{"compound": "amorphous InGaZnO4 (cooled at 3 K/ps)", "system": "Ga atom (bonded to 4 O at 1.77 to 1.94 Å), defect-free, quenched sample 7", "method": "r2SCAN with semicore states", "remark": "such values missed their lab check; a learned potential made the glass", "⁷¹Ga C_Q [MHz]": 29.2}